Q: What does DFT (r2SCAN) give for La2Ni3PdSn4 [P-4m2]?
A: The 5d orbital population per La atom (occupied states) is 2.2, the centroid of the occupied La 5d PDOS (E_F = 0) is -2.33 eV, the 4f orbital population per La atom (occupied states) is 0.2, the centroid of the occupied La 4f PDOS (E_F = 0) is -1.65 eV, the 3d orbital population per Ni atom (occupied states) is 8.9 and the centroid of the occupied Ni 3d PDOS (E_F = 0) is -1.72 eV.

Q: What does DFT (r2SCAN) give for CrFePt2 [I-4m2]?
A: The 3d orbital population per Cr atom (occupied states) is 4.9, the centroid of the occupied Cr 3d PDOS (E_F = 0) is -2.30 eV, the 3d orbital population per Fe atom (occupied states) is 6.4, the centroid of the occupied Fe 3d PDOS (E_F = 0) is -3.80 eV, the 5d orbital population per Pt atom (occupied states) is 9.0 and the centroid of the occupied Pt 5d PDOS (E_F = 0) is -3.81 eV.